DFT results

Q: What does LAK with a full core hole on r2SCAN geometries give for an O atom (of a hydroxyl; neighbours In at 2.26 Å (which has 6 O), In at 2.32 Å (6 O); H at 0.973 Å; 0.97 Å from the defect) at interstitial H (charge +1; as a hydroxyl; nearest metals In at 2.5 Å, Ga at 2.6 Å, In at 2.6 Å, Ga at 2.8 Å and In at 2.8 Å) in amorphous ternary oxide containing indium and gallium in a mole ratio of 2 to 1 (remark: such values missed their lab check; a learned potential made the glass)?
A: The O K-edge onset energy relative to that of the same atom in the defect-free cell is 1.65 eV and the O K-edge XAS spectral centroid relative to that of the same atom in the absence of the defect is 0.85 eV.

Task: estimate the LAK with a full core hole on r2SCAN geometries result for an O atom (of a hydroxyl; neighbours In at 2.22 Å (which has 6 O), In at 2.24 Å (7 O), In at 2.35 Å (6 O); H at 0.984 Å; 0.98 Å from the defect) at interstitial H (charge +1; as a hydroxyl; nearest metals Ga at 2.4 Å, In at 2.6 Å, In at 2.7 Å, In at 2.9 Å and Ga at 3.1 Å) in amorphous ternary oxide containing indium and gallium in a mole ratio of 1 to 2 (remark: such values missed their lab check; a learned potential made the glass).
Answer: O K-edge onset energy relative to that of the same atom in the defect-free cell 1.80 eV and O K-edge XAS spectral centroid relative to that of the same atom in the absence of the defect 0.93 eV

Q: What does r2SCAN with half a core hole give for an O atom (neighbours Ga at 1.96 Å (which has 4 O), In at 2.19 Å (5 O), In at 2.21 Å (5 O), In at 2.25 Å (5 O); 2.71 Å from the defect) at an O vacancy (charge +2; the missing O was bonded to 2 In, 1 Ga and 1 Zn; nearest metals Ga at 2.1 Å, In at 2.2 Å, In at 2.7 Å, Zn at 2.9 Å and Ga at 3.1 Å) in amorphous InGaZnO4 of low density (4.75 g/cm³) (remark: such values missed their lab check; a learned potential made the glass; includes a lasting rearrangement of the glass)?
A: The O K-edge onset energy relative to that of the same atom in the defect-free cell is 0.06 eV and the O K-edge XAS spectral centroid relative to that of the same atom in the absence of the defect is -0.05 eV.

Task: estimate the r2SCAN with half a core hole result for an O atom (of a hydroxyl; neighbours Ga at 1.87 Å (which has 4 O), Zn at 2.00 Å (4 O); H at 0.966 Å; 0.97 Å from the defect) at interstitial H (charge +1; as a hydroxyl; nearest metals Ga at 2.4 Å, Zn at 2.6 Å, Ga at 3.2 Å, Zn at 3.4 Å and Zn at 3.6 Å) in amorphous ternary oxide containing gallium and zinc in a mole ratio of 1 to 1 (remark: such values missed their lab check; a learned potential made the glass; includes a lasting rearrangement of the glass).
Answer: O K-edge onset energy relative to that of the same atom in the defect-free cell 2.48 eV and O K-edge XAS spectral centroid relative to that of the same atom in the absence of the defect 1.40 eV

Q: What does LAK with a full core hole on r2SCAN geometries give for an O atom (neighbours Ga at 1.82 Å (which has 4 O), In at 2.13 Å (6 O), In at 2.31 Å (5 O); 2.36 Å from the defect) at an O vacancy (charge 0; the missing O was bonded to 2 Ga and 1 Zn; nearest metals Ga at 1.4 Å, Ga at 1.5 Å, Zn at 2.1 Å, Ga at 2.8 Å and Ga at 3.7 Å) in amorphous In-Ga-Zn oxide (In:Ga:Zn = 2:1:1) (remark: such values missed their lab check; a learned potential made the glass)?
A: The O K-edge onset energy relative to that of the same atom in the defect-free cell is -0.10 eV and the O K-edge XAS spectral centroid relative to that of the same atom in the absence of the defect is -0.18 eV.

Q: What does r2SCAN with half a core hole give for an O atom (neighbours Ga at 1.82 Å (which has 3 O), Ga at 1.84 Å (4 O); 2.78 Å from the defect) at an O vacancy (charge 0; the missing O was bonded to 1 In and 2 Ga; nearest metals Ga at 1.6 Å, Ga at 1.7 Å, In at 2.0 Å, Ga at 3.0 Å and Ga at 3.3 Å) in amorphous In-Ga-Zn-O (In:Ga:Zn = 1:4:1) (remark: such values missed their lab check; a learned potential made the glass)?
A: The O K-edge onset energy relative to that of the same atom in the defect-free cell is -0.95 eV and the O K-edge XAS spectral centroid relative to that of the same atom in the absence of the defect is -0.04 eV.

Q: What does r2SCAN with a full core hole give for an O atom (of a hydroxyl; neighbours Zn at 1.99 Å (which has 4 O), In at 2.15 Å (6 O); H at 0.986 Å; 0.99 Å from the defect) at interstitial H (charge +1; as a hydroxyl; nearest metals Zn at 2.3 Å, Zn at 2.5 Å, In at 2.7 Å, Ga at 2.9 Å and Ga at 3.0 Å) in amorphous In-Ga-Zn-O (In:Ga:Zn = 2:2:1) (remark: such values missed their lab check; a learned potential made the glass; includes a lasting rearrangement of the glass)?
A: The O K-edge onset energy relative to that of the same atom in the defect-free cell is 1.21 eV and the O K-edge XAS spectral centroid relative to that of the same atom in the absence of the defect is 1.04 eV.

Q: What does r2SCAN with a full core hole give for an O atom (neighbours Ga at 1.88 Å (which has 4 O), In at 2.08 Å (4 O), In at 2.13 Å (4 O); 2.35 Å from the defect) at an O vacancy (charge 0; the missing O was bonded to 3 In and 1 Ga; nearest metals In at 1.6 Å, In at 2.0 Å, Ga at 2.4 Å, In at 2.4 Å and In at 3.7 Å) in amorphous ternary oxide containing indium and gallium in a mole ratio of 1 to 1 (remark: such values missed their lab check; a learned potential made the glass)?
A: The O K-edge onset energy relative to that of the same atom in the defect-free cell is -0.16 eV and the O K-edge XAS spectral centroid relative to that of the same atom in the absence of the defect is -0.21 eV.

Q: What does r2SCAN with half a core hole give for an O atom (neighbours Zn at 1.96 Å (which has 4 O), Zn at 2.01 Å (4 O), Zn at 2.04 Å (4 O), In at 2.17 Å (3 O); 2.91 Å from the defect) at an O vacancy (charge 0; the missing O was bonded to 2 In and 2 Zn; nearest metals In at 1.7 Å, Zn at 1.9 Å, Zn at 2.1 Å, In at 2.9 Å and Zn at 3.2 Å) in amorphous In-Zn oxide (In:Zn = 1:5) (remark: such values missed their lab check; a learned potential made the glass; it may ionize in a larger cell)?
A: The O K-edge onset energy relative to that of the same atom in the defect-free cell is -0.43 eV and the O K-edge XAS spectral centroid relative to that of the same atom in the absence of the defect is 0.03 eV.

Q: What does r2SCAN with a full core hole give for an O atom (of a hydroxyl; neighbours Ga at 1.87 Å (which has 5 O), Ga at 1.98 Å (5 O); H at 0.980 Å; 0.98 Å from the defect) at interstitial H (charge +1; as a hydroxyl; nearest metals Ga at 2.4 Å, Zn at 2.5 Å, Ga at 2.6 Å, Ga at 3.0 Å and Ga at 3.1 Å) in amorphous ternary oxide containing gallium and zinc in a mole ratio of 2 to 1 (remark: such values missed their lab check; a learned potential made the glass)?
A: The O K-edge onset energy relative to that of the same atom in the defect-free cell is 1.79 eV and the O K-edge XAS spectral centroid relative to that of the same atom in the absence of the defect is 0.99 eV.

Task: estimate the LAK with a full core hole on r2SCAN geometries result for an O atom (neighbours In at 2.04 Å (which has 5 O), In at 2.10 Å (5 O), In at 2.10 Å (5 O); 3.03 Å from the defect) at an O vacancy (charge +2; the missing O was bonded to 4 In and 1 Zn; nearest metals Zn at 2.3 Å, In at 2.4 Å, In at 2.4 Å, In at 2.5 Å and In at 2.8 Å) in amorphous In-Zn oxide (In:Zn = 2:1) (remark: such values missed their lab check; a learned potential made the glass; includes a lasting rearrangement of the glass).
Answer: O K-edge onset energy relative to that of the same atom in the defect-free cell -0.59 eV and O K-edge XAS spectral centroid relative to that of the same atom in the absence of the defect 0.12 eV

Q: What does r2SCAN with half a core hole give for an O atom (neighbours Zn at 1.89 Å (which has 4 O), In at 2.19 Å (6 O), In at 2.21 Å (5 O), In at 2.27 Å (5 O); 3.0 Å from the defect) at an O vacancy (charge 0; the missing O was bonded to 3 In and 1 Zn; nearest metals In at 2.0 Å, In at 2.1 Å, Zn at 2.5 Å, In at 2.7 Å and Zn at 2.9 Å) in amorphous In-Ga-Zn-O (In:Ga:Zn = 3:1:1) (remark: such values missed their lab check; a learned potential made the glass; it may ionize in a larger cell)?
A: The O K-edge onset energy relative to that of the same atom in the defect-free cell is -1.19 eV and the O K-edge XAS spectral centroid relative to that of the same atom in the absence of the defect is -0.16 eV.